DFT results

DFT (r2SCAN) run on an O vacancy with added 2 F near the interface of amorphous HfO2 on amorphous In3GaZn2O8, 2.9 Å into the amorphous In3GaZn2O8 from interface 1 (remark: one site in one model; includes a wider rearrangement of the stack; a lower structure may be missing; not checked against measurements) finished: binding energy of 2 F atoms relative to separate interstitials 5.4 Å into amorphous In3GaZn2O8 (positive if bound), Fermi level at the amorphous In3GaZn2O8 valence-band edge = 1.38 eV, interstitial-F binding energy (positive if bound) relative to 2 separate F_i 5.4 Å into amorphous In3GaZn2O8, Fermi energy at the a-In3GaZn2O8 gap center = 2.99 eV, dissociation energy into 2 separate interstitial F atoms 5.4 Å into amorphous In3GaZn2O8 (positive if bound), Fermi level at the conduction band minimum of amorphous In3GaZn2O8 = 2.99 eV